First-principles data

Within AM05, BaPbRu<sub>2</sub>O<sub>6</sub> in Imm2, no. 44 is found to have an energy of formation of -1.44 eV/atom. ZrNbZn2 in Amm2 was studied in r2SCAN, where its energy of formation equals -0.11 eV/atom. ZrPtSe4 in P-3m1 was studied in LDA (remark: doubtful: it includes the strain energy of another functional's geometry), where its energy of formation equals -0.87 eV/atom. AuInSTe in R3m, no. 160 was studied in PBE+D3(BJ), where its energy of formation equals -0.18 eV/atom. Within PBE+D3(BJ), BaSrAl<sub>8</sub> in Cmmm, no. 65 (remark: doubtful: it includes the strain energy of another functional's geometry) is found to have an energy of formation of -0.20 eV/atom. Within PET-MAD-S 1.6 (machine-learned potential), Pt<sub>6</sub>InP in P4/mmm, no. 123 is found to have an energy of formation of -0.18 eV/atom. VWS4 in P-6m2 was studied in PBE+D3(BJ), where its energy of formation equals -0.97 eV/atom. Within PBEsol, Pb2TiMoO6 in P4/mmm is found to have an energy of formation of -2.01 eV/atom. Li<sub>4</sub>CaCdGe<sub>2</sub> in R-3m, no. 166 was studied in r2SCAN+rVV10 (remark: doubtful: it includes the strain energy of another functional's geometry), where its energy of formation equals -0.34 eV/atom. Ni<sub>3</sub>Al<sub>4</sub> in C2/m, no. 12 was studied in LDA (remark: doubtful: it includes the strain energy of another functional's geometry), where its energy of formation equals -0.42 eV/atom. Within RPBE, Pt<sub>3</sub>Sb<sub>2</sub>Se<sub>2</sub> in I2<sub>1</sub>3, no. 199 (remark: doubtful: it includes the strain energy of another functional's geometry) is found to have an energy of formation of -0.26 eV/atom. Within PBE, AgCu<sub>2</sub>Al in Imm2, no. 44 (remark: doubtful: it includes the strain energy of another functional's geometry) is found to have an energy of formation of -0.08 eV/atom.